formula; symmetry; case; theory; remark; result
rutile TiO2 with 2 Al_Ti and 1 V_O per 8-f.u. cell; -; lowest arrangement found, (100) film at -1% biaxial strain, space group P1, the ideal rutile cell's axes; PBEsol; "the same calculation in r2SCAN+rVV10 missed its lab check; r2SCAN+rVV10 missed a lab check of how strain shifts anatase's soft mode; undoped rutile TiO2 comes out much too soft"; "soft-mode frequency along the a axis 260 cm-1; soft TO mode frequency for E ∥ b 267 cm-1; polar soft-mode frequency ωSM along c 129 cm-1; fractional soft-mode contribution to ε_ion along a 0.11; soft-mode fraction of the ionic dielectric constant along b 0.11; ratio of the soft-mode dielectric strength to the ionic permittivity along c 0.21"
Al; No. 225; (111) cleavage through a layer of interstitial H, 4.84 H per nm² or 1 per 3 primitive cells of the plane, neutral cell, cut between atomic planes 2.30 Å apart; r2SCAN+rVV10 on r2SCAN geometries; not checked against measurements; relaxed W_sep (total for the two surfaces) 1.751 J m-2
polar orthorhombic (Pca21) Hf0.5Zr0.5O2 with Sc on 6.25% of the cation sites and compensating vacancies on 1.56% of the O sites; -; (111) film at +3% biaxial strain, one quasi-random Hf15Zr15Sc2O63 cell, single domain, axis 1 the long one and 3 along the polarization as counted from fluorite; r2SCAN+rVV10; not checked against measurements; effective thin-film piezoelectric coefficient d33,f (substrate-clamped, along the surface normal) 2.74 pm/V
NiSi(010) (clean surface, Pnma indexing, b = shortest axis); -; O atom (bonded to C, and to Si of the surface) of intact adsorbed CF3COOH, coverage 0.89 per nm²; r2SCAN ΔSCF on r2SCAN+rVV10 geometries; "its lab check passed, but had no case like this; the thin slab distorts; the surface is metastable, as it has a lower form; at best metastable, as a reacted form is lower"; O 1s XPS peak position on a Fermi-referenced binding-energy scale calibrated with one measured line 531.90 eV
gaseous CH3CHCHO; -; -; ωB97M-V//ωB97X-D3(BJ); not checked against measurements; adiabatic electron affinity 1.52 eV
initially bare Cu(111), then modified (added F: 9.1 per nm²); -; recoil ejection of CuF from the surface, kick along the outward normal to the group CuF as a whole with ligands that it shared with its neighbours, which has 9 Cu-Cu, 1 Cu-F and 2 F-Cu bonds to the surface and whose Cu lies 1.33 Å below the highest atom, 0.66 nm² cell at 0 K, one trajectory after a recoil of 6.213 eV; r2SCAN molecular dynamics; may be off, as the trajectory didn't conserve energy well; "normal component of the CuF kinetic energy after 14.7 fs 5.36 eV; normal component of the CuF kinetic energy after 29.21 fs 4.24 eV; normal component of the CuF kinetic energy after 46.89 fs 3.40 eV; normal component of the CuF kinetic energy after 64.09 fs 2.73 eV; normal component of the CuF kinetic energy after 85.97 fs 2.00 eV; normal component of the CuF kinetic energy after 112.09 fs 1.54 eV"
a 3-layer stack of WSe2 in AbA CaC AcA stacking; -; sites lettered from the bottom, anions in capitals; r2SCAN+rVV10; -; a (fixed at the monolayer value) 3.303 Å
initially clean wurtzite ZnO(10-10) surface after adsorption of 4.5 HBr molecules per nm²; -; 1.34 nm² cell; HSE06//r2SCAN+rVV10; -; modification-induced vacuum level shift, measured against the potential deep inside the slab 1.19 eV
bare (100) face of TiN; -; "bis(ethylcyclopentadienyl)ruthenium adsorbed on a full inhibitor layer of isopropanol (bound by iPrOH → C3H7O* + ½ H2; 5.0 per nm²), 1.78 nm² cell"; optB88-vdW//r2SCAN+rVV10; "not checked against measurements; its electronic state is in doubt"; energy of molecular adsorption, with negative values meaning bound -0.78 eV
rutile GeO2; P42/mnm; interstitial Si, with the pure elements as reservoirs; rev-vdW-DF2 with HSE06 band edges; "a lower state may be missing; an unsure finite-size correction; not checked against measurements"; "energy of defect formation with the Fermi level at the gap centre -1.08 eV; ground-state defect charge for EF − EV = Eg/2 4 e"
bare Ir(111); -; Cl atom (bonded to 3 Ir of the surface) of reacted SiCl2 (split into ClSi (on Ir) and Cl (on Ir)), coverage 0.98 per nm²; r2SCAN ΔSCF on r2SCAN+rVV10 geometries; "not checked against measurements; other products may be lower"; "ΔEB(Cl 2p3/2) relative to Si-bonded Cl in SiCl2 gas with the surface's pre-adsorption work function added -1.85 eV; initial-state term of ΔEB(Cl 2p3/2) relative to Cl attached to Si in SiCl2 gas, after adding the work function Φ of the adsorbate-free surface 1.69 eV; Cl 2p3/2 final-state shift (screening part only) vs. Si-bonded Cl in SiCl2(g), after adding the adsorbate-free surface work function -3.54 eV"
CH2NH2 on Si-terminated RhSi(011) in the MnP structure, indexed with b < a < c; -; -; optB88-vdW//rev-vdW-DF2; the same calculation in rev-vdW-DF2 missed its lab check; reaction energy to form it from the gases CH4, NH3 and H2 0.42 eV
Ga1 In1 O4 Zn1; No. 10; P_{O}, Ga and Zn ordered in rows, charge 0, spin 1/2, on the O site with 2 Ga and 2 Zn at a mean 2.03 Å, about Cs symmetry, nucleus: Ga with 3 O at 1.84 to 1.90 Å and 1 P at 2.21 Å, 2.21 Å from the atom with the most spin, mean of 2 alike; PBEsol on HSE06 geometries; "this charge is never the stable one; the isotropic part lacks core polarization"; "isotropic hf interaction constant a of ⁶⁹Ga -58.1 MHz; anisotropic part (A∥ − a_iso)/2 of the ⁶⁹Ga hyperfine interaction -1.09 MHz"
gas-phase dissociative ionization e⁻ + Co(acac)2 → Co(acac)⁺ + acac + 2 e⁻; -; acac: acetylacetonato; r2SCAN-D4//ωB97X-D3(BJ); not checked against measurements; thermochemical threshold at 0 K 11.13 eV
isolated Br atom on suspended monolayer h-BN with one B monovacancy; -; -; RPBE-D3(0) on r2SCAN+rVV10 geometries; barely checked against measurements; "E(host) + E(free atom) − E(host + atom) at the lowest-energy site 2.09 eV; energy relative to ½ Br2 (at its deepest site) -0.98 eV; energy relative to an adatom on the pristine sheet (at its deepest site) -1.61 eV"
180° wall between polar domains on the (31-40) plane of wurtzite CuBr; -; an IDB* with a kink every 3½ cells, whose step moves those kinks, at -3% biaxial strain across the polar axis; HSE06 on r2SCAN+rVV10 geometries; "not checked against measurements; small changes of the gap are unreliable"; "calculated Eg (of a single domain, on the supercell's k-mesh) 2.21 eV; calculated Eg (with the walls, on the supercell's k-mesh) 1.91 eV; valence-band offset relative to a single domain 0.05 eV; conduction band edge relative to a single domain's -0.25 eV"